Relaxed structures from a DFT study of Si on As's site next to Te on As's site in GaAs (F-43m)

They can include metastable forms, forms that only their symmetry keeps from distorting, and reference structures, such as a clean host or a free molecule. Many lattices were held, and may come from another functional. Learned potentials proposed many of the starting structures, and made any amorphous part.

A supercell with the defect (30 As, 32 Ga, 1 Si and 1 Te atoms), relaxed in r2SCAN:
64
Lattice="0 0 -11.3358 11.3362 0 0 0 -11.3362 0" pbc="T T T"
Ga 2.837 -8.483 -11.333
Ga 8.483 -2.836 -11.333
Ga 11.214 -11.213 -11.222
Ga 3.013 -3.013 -11.235
As 1.434 -9.901 -9.89
As 7.086 -9.919 -9.919
As 4.273 -7.085 -9.922
As 9.919 -7.085 -9.919
As 1.411 -4.272 -9.887
As 7.085 -4.272 -9.922
As 4.271 -1.411 -9.887
As 9.901 -1.434 -9.889
Ga 8.489 -11.333 -8.492
Ga 5.664 -8.501 -8.505
Ga 11.333 -8.488 -8.492
Ga 2.848 -5.689 -8.496
Ga 8.5 -5.664 -8.505
Ga 0.009 -2.841 -8.485
Ga 5.688 -2.848 -8.495
Ga 2.841 -0.008 -8.485
As 4.255 -9.918 -7.086
As 9.92 -9.92 -7.084
As 1.42 -7.088 -7.084
As 7.088 -7.088 -7.088
As 4.262 -4.262 -7.081
As 9.918 -4.255 -7.086
As 1.431 -1.431 -7.076
As 7.087 -1.42 -7.084
Ga 5.676 -11.333 -5.683
Ga 2.847 -8.489 -5.68
Ga 8.501 -8.501 -5.67
Ga 5.676 -5.677 -5.658
Ga 11.332 -5.676 -5.683
Ga 2.845 -2.845 -5.66
Ga 8.49 -2.846 -5.68
Ga 0.007 -0.007 -5.685
As 1.405 -9.898 -4.275
As 7.086 -9.919 -4.254
As 4.243 -7.085 -4.251
As 9.919 -7.087 -4.255
As 1.438 -4.304 -4.268
As 7.085 -4.244 -4.252
As 4.304 -1.438 -4.267
As 9.897 -1.405 -4.275
Ga 2.963 -11.223 -2.96
Ga 11.223 -2.962 -2.96
Ga 0.003 -8.487 -2.832
Ga 5.685 -8.48 -2.842
Ga 8.481 -5.685 -2.842
Ga 2.885 -5.643 -2.78
Ga 5.644 -2.887 -2.781
Ga 8.487 -0.003 -2.831
As 4.283 -9.898 -1.402
As 9.894 -9.894 -1.434
As 1.424 -7.091 -1.429
As 7.084 -7.084 -1.405
Si 4.274 -4.275 -1.435
As 9.898 -4.283 -1.402
Te 1.432 -1.432 -1.393
As 7.09 -1.425 -1.429
Ga 8.487 -8.487 -0.001
Ga 0.017 -5.685 -0.001
Ga 5.635 -5.634 -0.048
Ga 5.685 -0.018 -0.001

A supercell with the defect (30 As, 32 Ga, 1 Si and 1 Te atoms), relaxed in HSE06:
64
Lattice="0 0 -11.3358 11.3362 0 0 0 -11.3362 0" pbc="T T T"
Ga 2.837 -8.483 -11.334
Ga 8.483 -2.836 -11.334
Ga 11.215 -11.215 -11.223
Ga 3.012 -3.012 -11.235
As 1.434 -9.901 -9.892
As 7.085 -9.919 -9.918
As 4.271 -7.086 -9.921
As 9.919 -7.086 -9.919
As 1.409 -4.27 -9.888
As 7.086 -4.271 -9.92
As 4.269 -1.409 -9.888
As 9.901 -1.434 -9.892
Ga 8.49 -11.334 -8.492
Ga 5.665 -8.501 -8.503
Ga 11.334 -8.49 -8.492
Ga 2.846 -5.689 -8.496
Ga 8.501 -5.665 -8.503
Ga 0.008 -2.841 -8.485
Ga 5.689 -2.845 -8.496
Ga 2.84 -0.007 -8.485
As 4.255 -9.918 -7.085
As 9.919 -9.919 -7.085
As 1.42 -7.088 -7.084
As 7.087 -7.087 -7.086
As 4.261 -4.261 -7.084
As 9.918 -4.255 -7.085
As 1.428 -1.428 -7.077
As 7.088 -1.419 -7.083
Ga 5.676 -11.333 -5.681
Ga 2.846 -8.491 -5.678
Ga 8.501 -8.501 -5.668
Ga 5.675 -5.675 -5.658
Ga 11.334 -5.676 -5.681
Ga 2.844 -2.844 -5.664
Ga 8.492 -2.846 -5.678
Ga 0.006 -0.006 -5.684
As 1.404 -9.899 -4.274
As 7.086 -9.919 -4.254
As 4.243 -7.086 -4.252
As 9.919 -7.086 -4.254
As 1.44 -4.302 -4.269
As 7.086 -4.244 -4.252
As 4.303 -1.44 -4.269
As 9.899 -1.404 -4.274
Ga 2.964 -11.227 -2.961
Ga 11.227 -2.963 -2.961
Ga 0.003 -8.488 -2.831
Ga 5.685 -8.48 -2.84
Ga 8.481 -5.684 -2.84
Ga 2.884 -5.646 -2.782
Ga 5.647 -2.885 -2.782
Ga 8.488 -0.003 -2.831
As 4.281 -9.898 -1.403
As 9.894 -9.895 -1.435
As 1.422 -7.091 -1.429
As 7.085 -7.085 -1.403
Si 4.275 -4.275 -1.437
As 9.898 -4.281 -1.403
Te 1.431 -1.431 -1.395
As 7.09 -1.423 -1.428
Ga 8.489 -8.489 0
Ga 0.017 -5.684 0
Ga 5.636 -5.635 -0.044
Ga 5.684 -0.017 0

A supercell with the defect (30 As, 32 Ga, 1 Si and 1 Te atoms), relaxed in PBEsol:
64
Lattice="0 0 -11.3358 11.3362 0 0 0 -11.3362 0" pbc="T T T"
Ga 2.837 -8.483 -11.333
Ga 8.484 -2.836 -11.333
Ga 11.215 -11.215 -11.225
Ga 3.015 -3.014 -11.234
As 1.435 -9.901 -9.891
As 7.085 -9.919 -9.919
As 4.273 -7.083 -9.923
As 9.919 -7.085 -9.919
As 1.41 -4.271 -9.888
As 7.084 -4.272 -9.922
As 4.271 -1.41 -9.888
As 9.901 -1.435 -9.89
Ga 8.49 -11.334 -8.493
Ga 5.665 -8.5 -8.504
Ga 11.334 -8.49 -8.493
Ga 2.846 -5.689 -8.496
Ga 8.5 -5.664 -8.504
Ga 0.008 -2.841 -8.484
Ga 5.689 -2.846 -8.496
Ga 2.84 -0.008 -8.484
As 4.255 -9.918 -7.086
As 9.919 -9.919 -7.086
As 1.419 -7.088 -7.083
As 7.087 -7.087 -7.087
As 4.261 -4.261 -7.084
As 9.917 -4.255 -7.086
As 1.43 -1.431 -7.075
As 7.088 -1.419 -7.083
Ga 5.675 -11.333 -5.682
Ga 2.846 -8.492 -5.678
Ga 8.501 -8.501 -5.669
Ga 5.675 -5.675 -5.659
Ga 11.333 -5.675 -5.682
Ga 2.846 -2.845 -5.661
Ga 8.492 -2.846 -5.678
Ga 0.006 -0.006 -5.685
As 1.403 -9.899 -4.274
As 7.085 -9.918 -4.254
As 4.242 -7.084 -4.251
As 9.919 -7.085 -4.255
As 1.442 -4.306 -4.268
As 7.084 -4.243 -4.251
As 4.306 -1.443 -4.267
As 9.899 -1.403 -4.274
Ga 2.963 -11.227 -2.96
Ga 11.227 -2.963 -2.959
Ga 0.002 -8.488 -2.832
Ga 5.684 -8.48 -2.84
Ga 8.481 -5.684 -2.84
Ga 2.885 -5.646 -2.78
Ga 5.647 -2.886 -2.78
Ga 8.487 -0.002 -2.832
As 4.283 -9.898 -1.402
As 9.893 -9.893 -1.437
As 1.424 -7.09 -1.43
As 7.083 -7.082 -1.402
Si 4.274 -4.275 -1.439
As 9.898 -4.283 -1.402
Te 1.435 -1.435 -1.391
As 7.089 -1.424 -1.429
Ga 8.488 -8.488 -0.001
Ga 0.017 -5.685 -0.001
Ga 5.633 -5.632 -0.047
Ga 5.685 -0.017 -0.001

A supercell with the defect (30 As, 32 Ga, 1 Si and 1 Te atoms), relaxed in RPBE:
64
Lattice="0 0 -11.3358 11.3362 0 0 0 -11.3362 0" pbc="T T T"
Ga 2.837 -8.483 -11.333
Ga 8.483 -2.836 -11.333
Ga 11.215 -11.215 -11.226
Ga 3.017 -3.017 -11.236
As 1.437 -9.902 -9.891
As 7.085 -9.92 -9.919
As 4.275 -7.082 -9.925
As 9.919 -7.085 -9.919
As 1.409 -4.27 -9.888
As 7.082 -4.274 -9.925
As 4.27 -1.409 -9.888
As 9.902 -1.437 -9.891
Ga 8.491 -11.334 -8.494
Ga 5.665 -8.5 -8.505
Ga 11.334 -8.49 -8.494
Ga 2.847 -5.689 -8.497
Ga 8.5 -5.665 -8.505
Ga 0.009 -2.839 -8.484
Ga 5.689 -2.847 -8.497
Ga 2.839 -0.009 -8.484
As 4.254 -9.917 -7.086
As 9.919 -9.919 -7.086
As 1.42 -7.089 -7.084
As 7.087 -7.087 -7.087
As 4.261 -4.261 -7.083
As 9.917 -4.255 -7.086
As 1.43 -1.431 -7.073
As 7.089 -1.42 -7.084
Ga 5.675 -11.333 -5.683
Ga 2.844 -8.492 -5.677
Ga 8.502 -8.501 -5.669
Ga 5.675 -5.675 -5.657
Ga 11.333 -5.675 -5.683
Ga 2.846 -2.845 -5.659
Ga 8.492 -2.844 -5.677
Ga 0.006 -0.006 -5.685
As 1.401 -9.9 -4.273
As 7.085 -9.919 -4.255
As 9.919 -7.085 -4.255
As 1.444 -4.307 -4.266
As 4.308 -1.444 -4.266
As 9.9 -1.401 -4.273
As 4.24 -7.083 -4.249
As 7.083 -4.241 -4.25
Ga 2.962 -11.229 -2.959
Ga 11.229 -2.962 -2.959
Ga 0.003 -8.487 -2.832
Ga 5.683 -8.48 -2.841
Ga 8.48 -5.683 -2.841
Ga 2.888 -5.643 -2.776
Ga 5.643 -2.889 -2.776
Ga 8.486 -0.003 -2.832
As 4.282 -9.898 -1.401
As 9.893 -9.893 -1.439
As 1.425 -7.089 -1.43
As 7.082 -7.082 -1.402
Si 4.272 -4.273 -1.44
As 9.898 -4.282 -1.4
Te 1.437 -1.437 -1.39
As 7.088 -1.426 -1.43
Ga 5.629 -5.628 -0.053
Ga 8.488 -8.488 0
Ga 0.018 -5.684 -0.001
Ga 5.684 -0.017 -0.001
